Calculated properties

When a free-standing 2D crystal of rhombohedral BiI3 (3 monolayers) is calculated with r2SCAN+D3(BJ), the electron affinity (EA) is 3.87 eV. When a free-standing 2D crystal of rhombohedral MoS2 (2 monolayers) is calculated with PBE+D3(BJ) (remark: doubtful), the electron affinity (EA) is 4.16 eV. Experiment gives MoS2 (P63/mmc) an electron affinity of 4 eV. When a (100)-oriented matlockite-type BaFCl surface (4.4 Å thick film) is calculated with vdW-DF-cx, the electron affinity (EA) is 0.98 eV. We ran rev-vdW-DF2 on a (110)-oriented tetragonal InAgSe2 surface (4.3 Å thick film) and found that its electron affinity (EA) is 4.24 eV. We ran DFT-LDA on a free-standing 2D crystal of Ga4TeSeS2 (Cm) (2 monolayers) (remark: doubtful) and found that its electron affinity (EA) is 4.88 eV. When a free-standing 2D crystal of SiSSe (P3m1) (4 monolayers) is calculated with PBE+D3(BJ) (remark: doubtful), the electron affinity (EA) is 4.91 eV. When a (11-20)-oriented Ga2NAs surface (R3m) (7.3 Å thick film) is calculated with PBEsol+D3, the electron affinity (EA) is 4.40 eV. We ran DFT-LDA on a sheet of Sn3S2Se4 (C2/m) (2 layers) and found that its electron affinity (EA) is 5.42 eV. When a (100)-oriented SiGeO4 surface (P-421m) (8.7 Å thick film) is calculated with HSE06@PBE, the electron affinity (EA) is 5.16 eV. We ran DFT-LDA on a (11-20)-oriented Ga5PAs2Sb2 surface (R3m) (6.2 Å thick film) and found that its electron affinity (EA) is 4.84 eV. When a (10-10)-oriented cinnabar CdTe surface (P3121) (13.1 Å thick film) is calculated with PBE+D3(BJ), the electron affinity (EA) is 3.90 eV. Experimentally, CdTe (cubic, F-43m) has an electron affinity of 4.28 eV. When a free-standing 2D crystal of Bi6Sb2Se11S is calculated with GGA-PBEsol, the electron affinity (EA) is 5.06 eV.